Computed values

Compound  System  Theory  Remark  Result
the reaction CHNH2* → CHNH* + H* on Ni/Si-terminated NiSi(010) (axes b < a < c)  -  harmonic transition-state theory on r²SCAN+rVV10//rev-vdW-DF2  the same calculation in rev-vdW-DF2 missed its lab check on barriers  log10 of the forward rate constant in s⁻¹ at 200 °C 5.5; log10 of the forward rate constant in s⁻¹ at 300 °C 6.8; log10 of the forward rate constant in s⁻¹ at 400 °C 7.8; log10 of the reverse reaction rate per site in s⁻¹ at unit coverages and 300 °C 2.9
elementary step CH3NH* → CH3N* + H* on the Al-terminated (110) surface of γ-TiAl  -  harmonic transition-state theory on optB88-vdW//rev-vdW-DF2  the same calculation in rev-vdW-DF2 missed its lab check on barriers  log10 of the forward rate constant in s⁻¹ at 200 °C 5.9; log10 of the forward rate constant in s⁻¹ at 300 °C 7.2; log10 of the forward rate constant in s⁻¹ at 400 °C 8.1; log10 of the reverse reaction rate per site in s⁻¹ at unit coverages and 300 °C 0.2
ring-opening step cyclo[BBB]* → BBB* on the Ru(10-15) surface  -  harmonic transition-state theory on RPBE//rev-vdW-DF2  -  log10 of the forward rate constant in s⁻¹ at 200 °C 10.7; log10 of the forward rate constant in s⁻¹ at 300 °C 11.2; log10 of the forward rate constant in s⁻¹ at 400 °C 11.5; common logarithm of the rate constant of the back reaction in s⁻¹ at 300 °C 4.1
conversion of adsorbed MoI2 and adsorbed hydrogen into adsorbed MoI and adsorbed HI on Mo(111)  -  harmonic transition-state theory on rev-vdW-DF2  this method missed its lab check on barriers; a much lower path may exist; no saddle was found on the path  lg(kf/s⁻¹) at 200 °C, site-normalised, unit coverages -15.3; lg(kf/s⁻¹) at 300 °C, site-normalised, unit coverages -9.8; lg(kf/s⁻¹) at 400 °C, site-normalised, unit coverages -5.8; log10 of the reverse reaction rate per site in s⁻¹ at unit coverages and 300 °C 11.0
the reaction CH3CNHCH2* → CH3CNHCH* + H* on Ir(111)  -  harmonic transition-state theory on r²SCAN+rVV10//rev-vdW-DF2  the same calculation in rev-vdW-DF2 missed its lab check on barriers  log10 of the forward rate constant in s⁻¹ at 200 °C 9.2; log10 of the forward rate constant in s⁻¹ at 300 °C 9.9; log10 of the forward rate constant in s⁻¹ at 400 °C 10.3; log10 of the reverse reaction rate per site in s⁻¹ at unit coverages and 300 °C 6.6
the reaction Rh(hfac)* → Rh(CF3C(O)CC(CF3)O)* + H* on Rh(211)  hfac: hexafluoroacetylacetonate  harmonic transition-state theory on rev-vdW-DF2  this method missed its lab check on barriers  log10 of the forward rate constant in s⁻¹ at 200 °C 3.6; log10 of the forward rate constant in s⁻¹ at 300 °C 5.2; log10 of the forward rate constant in s⁻¹ at 400 °C 6.4; log10 of the reverse reaction rate per site in s⁻¹ at unit coverages and 300 °C 3.9
fragmentation of surface-bound SiClN(C(CH3)(NCH3))(CH3) into SiCl and N,N'-dimethylacetamidinate (Me-amd) adsorbates on IrSi(011) with silicon termination (lattice constants b < a < c)  Me-amd: N,N'-dimethylacetamidinate  harmonic transition-state theory on optB88-vdW//rev-vdW-DF2  the same calculation in rev-vdW-DF2 missed its lab check on barriers  log10 of the forward rate constant in s⁻¹ at 200 °C 2.2; log10 of the forward rate constant in s⁻¹ at 300 °C 4.0; log10 of the forward rate constant in s⁻¹ at 400 °C 5.3; log10 of the reverse reaction rate per site in s⁻¹ at unit coverages and 300 °C 8.4
bond scission in MoO(HCl)N* to give MoON* and HCl* on a β-Mo2N(001) slab terminated by Mo and N atoms  -  harmonic transition-state theory on RPBE//rev-vdW-DF2  -  log10 of the forward rate constant in s⁻¹ at 200 °C 8.8; log10 of the forward rate constant in s⁻¹ at 300 °C 9.6; log10 of the forward rate constant in s⁻¹ at 400 °C 10.1; log10 of the reverse reaction rate per site in s⁻¹ at unit coverages and 300 °C 10.5
CH3CHCH(a) → CH3CCH(a) + H(a) on the W(110) facet  -  harmonic transition-state theory on rev-vdW-DF2  this method missed its lab check on barriers; the saddle is mainly another motion than the bond's breaking  log10 of the forward rate constant in s⁻¹ at 200 °C 12.3; log10 of the forward rate constant in s⁻¹ at 300 °C 12.4; log10 of the forward rate constant in s⁻¹ at 400 °C 12.4; log10 of the reverse reaction rate per site in s⁻¹ at unit coverages and 300 °C -0.1
the reaction CH3CH(CH)NC(CH3)NCH(CH)CH3* → CH3CH(C)NC(CH3)NCH(CH)CH3* + H* on Co(0001)  -  harmonic transition-state theory on RPBE//rev-vdW-DF2  -  log10 of the forward rate constant in s⁻¹ at 200 °C 8.7; log10 of the forward rate constant in s⁻¹ at 300 °C 9.5; log10 of the forward rate constant in s⁻¹ at 400 °C 10.1; log10 of the reverse reaction rate per site in s⁻¹ at unit coverages and 300 °C 7.8
SiF3N(CH3)2* decomposition to SiF2N(CH3)2* + F* on the Si termination of C49-TiSi2(021) in the a < c < b cell setting  -  harmonic transition-state theory on RPBE//rev-vdW-DF2  DFT didn't follow the whole path; the reactant is unbound in this method, so this means little  log10 of the forward rate constant in s⁻¹ at 200 °C 1.8; log10 of the forward rate constant in s⁻¹ at 300 °C 3.4; log10 of the forward rate constant in s⁻¹ at 400 °C 4.6
surface dissociation step Ti(NH)F3* + * → TiNF3* + H* on N/Ti-terminated TiN(100)  -  harmonic transition-state theory on optB88-vdW//rev-vdW-DF2  the same calculation in rev-vdW-DF2 missed its lab check on barriers  log10 of the forward rate constant in s⁻¹ at 200 °C -2.5; log10 of the forward rate constant in s⁻¹ at 300 °C 0.1; log10 of the forward rate constant in s⁻¹ at 400 °C 2.0; log10 of the reverse reaction rate per site in s⁻¹ at unit coverages and 300 °C 6.9
SiCl* + H* → HCl* + Si* on the mixed cobalt–silicon-terminated (100) surface of CoSi  -  harmonic transition-state theory on rev-vdW-DF2  this method missed its lab check on barriers  lg(kf/s⁻¹) at 200 °C, site-normalised, unit coverages 2.7; lg(kf/s⁻¹) at 300 °C, site-normalised, unit coverages 4.5; lg(kf/s⁻¹) at 400 °C, site-normalised, unit coverages 5.8; log10 of the reverse reaction rate per site in s⁻¹ at unit coverages and 300 °C 12.1
SiCH3* → CH3* + Si* step on the Ni-terminated δ-Ni2Si(100) slab (axes b < a < c)  -  harmonic transition-state theory on rev-vdW-DF2  this method missed its lab check on barriers; the surface itself rearranges  log10 of the forward rate constant in s⁻¹ at 200 °C 3.4; log10 of the forward rate constant in s⁻¹ at 300 °C 5.0; log10 of the forward rate constant in s⁻¹ at 400 °C 6.2; log10 of the reverse reaction rate per site in s⁻¹ at unit coverages and 300 °C 8.8
Al(CH3)* + H* → CH4* + Al* on Al3Ta(110) (Al termination)  -  harmonic transition-state theory on optB88-vdW//rev-vdW-DF2  the same calculation in rev-vdW-DF2 missed its lab check on barriers; a lower minimum lies just before the saddle  lg(kf/s⁻¹) at 200 °C, site-normalised, unit coverages -2.6; lg(kf/s⁻¹) at 300 °C, site-normalised, unit coverages 0.0; lg(kf/s⁻¹) at 400 °C, site-normalised, unit coverages 1.9
MoSi2(10-11) surface reaction CH3NCH2* → CH3NCH* + H* (hexagonal crystal structure, Si-terminated slab)  -  harmonic transition-state theory on r²SCAN+rVV10//rev-vdW-DF2  the same calculation in rev-vdW-DF2 missed its lab check on barriers  log10 of the forward rate constant in s⁻¹ at 200 °C 3.7; log10 of the forward rate constant in s⁻¹ at 300 °C 5.4; log10 of the forward rate constant in s⁻¹ at 400 °C 6.6; log10 of the reverse reaction rate per site in s⁻¹ at unit coverages and 300 °C 3.4; common logarithm of the reaction probability per molecule striking the surface from the gas at 300 °C 0.0
CH3NH(a) → CH2NH(a) + H(a) on the Cu(111) facet  -  harmonic transition-state theory on optB88-vdW//rev-vdW-DF2  the same calculation in rev-vdW-DF2 missed its lab check on barriers  log10 of the forward rate constant in s⁻¹ at 200 °C 2.5; log10 of the forward rate constant in s⁻¹ at 300 °C 4.4; log10 of the forward rate constant in s⁻¹ at 400 °C 5.7; log10 of the reverse reaction rate per site in s⁻¹ at unit coverages and 300 °C 6.4
elementary step SiH2I* → SiHI* + H* on the Si-terminated (210) surface of TiSi (cell with b < c < a)  -  harmonic transition-state theory on optB88-vdW//rev-vdW-DF2  the same calculation in rev-vdW-DF2 missed its lab check on barriers  log10 of the forward rate constant in s⁻¹ at 200 °C 8.3; log10 of the forward rate constant in s⁻¹ at 300 °C 9.1; log10 of the forward rate constant in s⁻¹ at 400 °C 9.6; log10 of the reverse reaction rate per site in s⁻¹ at unit coverages and 300 °C 10.1
decomposition of adsorbed CNH to adsorbed NH and adsorbed atomic carbon on Si-terminated TaSi2(10-12)  -  harmonic transition-state theory on rev-vdW-DF2  this method missed its lab check on barriers; the barrier may be far too high, as the path may not begin at the reactant's lowest pose  log10 of the forward rate constant in s⁻¹ at 200 °C 1.9; log10 of the forward rate constant in s⁻¹ at 300 °C 3.9; log10 of the forward rate constant in s⁻¹ at 400 °C 5.4
the reaction HCOO* → HCO* + O* on Ni(111)  -  harmonic transition-state theory on optB88-vdW//rev-vdW-DF2  the same calculation in rev-vdW-DF2 missed its lab check on barriers  log10 of the forward rate constant in s⁻¹ at 200 °C 1.3; log10 of the forward rate constant in s⁻¹ at 300 °C 3.2; log10 of the forward rate constant in s⁻¹ at 400 °C 4.6; log10 of the reverse reaction rate per site in s⁻¹ at unit coverages and 300 °C 6.1
the reaction SiHN(CH3)2* → N(CH3)2* + SiH* on Si-terminated CoSi2(111)  -  harmonic transition-state theory on r²SCAN+rVV10//rev-vdW-DF2  the same calculation in rev-vdW-DF2 missed its lab check on barriers  log10 of the forward rate constant in s⁻¹ at 200 °C 8.6; log10 of the forward rate constant in s⁻¹ at 300 °C 9.4; log10 of the forward rate constant in s⁻¹ at 400 °C 10.0; log10 of the reverse reaction rate per site in s⁻¹ at unit coverages and 300 °C 7.6
reaction SiH3I* → SiH3* + I* on Si-terminated ZrSi2(021) (axes c < a < b)  -  harmonic transition-state theory on optB88-vdW//rev-vdW-DF2  the same calculation in rev-vdW-DF2 missed its lab check on barriers  log10 of the forward rate constant in s⁻¹ at 200 °C 11.9; log10 of the forward rate constant in s⁻¹ at 300 °C 12.0; log10 of the forward rate constant in s⁻¹ at 400 °C 12.0; log10 of the reverse reaction rate per site in s⁻¹ at unit coverages and 300 °C -3.0; common logarithm of the reaction probability per molecule striking the surface from the gas at 300 °C -0.1
the reaction Ir(CH3CH(CH2)CH3)(CO)3* → Ir(CH3C(CH2)CH3)(CO)3* + H* on Al/Ir-terminated IrAl(110)  -  harmonic transition-state theory on rev-vdW-DF2  this method missed its lab check on barriers; further bonds break past the saddle  log10 of the forward rate constant in s⁻¹ at 200 °C 7.9; log10 of the forward rate constant in s⁻¹ at 300 °C 8.9; log10 of the forward rate constant in s⁻¹ at 400 °C 9.5; log10 of the reverse reaction rate per site in s⁻¹ at unit coverages and 300 °C 5.4
CH2CC(ads) → CHCC(ads) + H(ads) on Al-terminated RuAl(100)  -  harmonic transition-state theory on r²SCAN+rVV10//rev-vdW-DF2  the same calculation in rev-vdW-DF2 missed its lab check on barriers  log10 of the forward rate constant in s⁻¹ at 200 °C 2.2; log10 of the forward rate constant in s⁻¹ at 300 °C 4.2; log10 of the forward rate constant in s⁻¹ at 400 °C 5.7; log10 of the reverse reaction rate per site in s⁻¹ at unit coverages and 300 °C 7.4
the reaction SiClCH3* → SiCH3* + Cl* on Si-terminated PtSi(011) (axes b < a < c)  -  harmonic transition-state theory on RPBE//rev-vdW-DF2  -  log10 of the forward rate constant in s⁻¹ at 200 °C 8.9; log10 of the forward rate constant in s⁻¹ at 300 °C 9.5; log10 of the forward rate constant in s⁻¹ at 400 °C 10.0; log10 of the reverse reaction rate per site in s⁻¹ at unit coverages and 300 °C 5.2